First-principles data

We ran r²SCAN on Na2CoSnO4 in P2/m and found that its lattice constant a is 5.454 Å, its cell length b is 3.116 Å and its c-axis lattice parameter is 5.662 Å. When Ir3Fe3Ni intermetallic in Cmcm is calculated with GGA-PBEsol (remark: not the ground state), the Poisson's ratio (Voigt–Reuss–Hill average) is 0.255, the longitudinal wave speed c_L in a polycrystal is 5.230 km s⁻¹, the shear sound speed (polycrystalline) is 3.000 km s⁻¹ and the Debye temperature derived from elastic moduli is 430.2 K. When Ag substituting for Rh in HfRh4Zn2Al in P4/mmm (1 in 16) is calculated with r²SCAN, the lattice constant a is 4.284 Å, the c-axis lattice parameter is 6.220 Å, the doped-site bond distance d_avg, averaged over the 14 nearest neighbours is 2.851 Å and the change in cell volume per atom is 0.870 %. We ran r²SCAN on the (100) ordered Cd0.6Hg0.4Te surface in Imm2 (6.9 Å thick film) and found that its specific surface energy is 0.24 J m-2. When the (010) facet of barium lanthanum silver sulfide (BaLaAgS3) in P2_1/m (8.5 Å thick film) is calculated with BLYP, the E_vac − E_VBM is 4.18 eV. When the (11-20) facet of ThCd2 intermetallic in P6/mmm (5.0 Å thick film) is calculated with BEEF-vdW (remark: doubtful: it includes the strain energy of another functional's geometry), the specific surface energy is 0.87 J m-2. We ran LDA on substitutional Ta on the Zr site in ZrPd2Cu intermetallic in Pmmn (1 out of 8) (remark: doubtful: it includes the strain energy of another functional's geometry) and found that its ΔE_sub is 1.07 eV. When AgSbS in Pnma is calculated with mBEEF (remark: doubtful: it includes the strain energy of another functional's geometry), the formation energy per atom is -0.15 eV/atom. We ran SevenNet-0 (machine-learned potential) on Pt8Sb in I4/mmm and found that its formation energy per atom is -0.08 eV/atom. We ran GGA-PBEsol on the (0001) surface of TiMo4 in R-3m (9.1 Å film) and found that its specific surface energy is 3.08 J m-2. We ran r²SCAN on Ba3Ag7In2 intermetallic in R-3m and found that its Debye temperature derived from elastic moduli is 142.0 K. We ran PBEsol+U on barium nickel oxide (Ba3NiO4) in R-3c and found that its calculated largest energy gap near the Fermi level is 2.195 eV and its calculated E_LUMO − E_HOMO is 2.195 eV. We ran HISS on the (100) Pb3SSeTe surface in C2/m (13.0 Å thick film) and found that its EA is 3.59 eV. When substitutional Ru on the Si site in zirconium silicide (Zr2Si) in I4/mcm (1 out of 8) is calculated with r²SCAN, the density of states within about 0.4 eV of the Fermi energy is 0.707 states/eV per atom. When a neutral As interstitial in AgNi2AsO6 in R3 (40-atom cell, chemical potentials of the pure elements) is calculated with r²SCAN+rVV10 (remark: doubtful: a label or description may not fit the structure that was computed), the formation energy E_f is -1.46 eV. We ran r²SCAN on substitutional Ti on the Ca site in CaCu4In intermetallic in F-43m (1 out of 4) and found that its lattice constant a is 7.112 Å, its doped-site bond distance d_avg, averaged over the 16 nearest neighbours is 2.914 Å and its change in cell volume per atom is -3.079 %. We ran WC on Rh2InSn intermetallic in I4/mmm and found that its Debye temperature derived from elastic moduli is 261.0 K. We ran GGA-PBEsol on the (11-20) Ca2AsI surface in R-3m (4.3 Å thick film) and found that its calculated minimum direct band gap is 1.597 eV. When a (100) film of Sr2RhCuO6 (about 10 Å thick, with N for the outermost O) is calculated with HSE, the magnetic moment is 0.30 Bohr magnetons per atom. We ran r²SCAN on HfMoSb4 in Cm and found that its lattice constant a is 10.31 Å, its cell length b is 3.669 Å, its c-axis lattice parameter is 8.439 Å, its calculated density is 9.118 g cm⁻³, its mean nearest-neighbor separation is 2.857 Å and its lattice angle β of the conventional cell is 119.7 degrees. We ran r²SCAN on a neutral vacant Se site (next to 1 Cu and 3 Mn) in copper manganese gallium selenide (CuMn4GaSe8) in I-4m2 (28-atom cell, chemical potentials of the pure elements) and found that its formation energy E_f is 1.43 eV. When SrMo6PS7 in P1 (close dopant pair) is calculated with LDA (remark: doubtful: the cells may differ in a second way, such as a distortion that only some of them made, so their differences needn't come from the stated change), the density of states within about 0.4 eV of the Fermi energy is 0.421 states/eV per atom. When the (10-10) facet of Mg3Y3IrZn2 intermetallic in P-62m (6.2 Å thick film) is calculated with GGA-PBEsol, the specific surface energy is 1.17 J m-2. We ran optB88-vdW on the (001) facet of Hf8Al intermetallic in I4/mmm (8.5 Å thick film) and found that its workfunction is 3.44 eV.